First-principles data

α-cristobalite SiO2(101) with 4.9 single silanols per nm², reaction O-H* + Cu(dmap)2 → O-Cu(dmap)* + Hdmap (first ligand exchange; dmap = 1-dimethylamino-2-propoxo), 1.63 nm² cell; r2SCAN+rVV10; r(Cu-O), bond formed, in the product geometry: 1.84 Å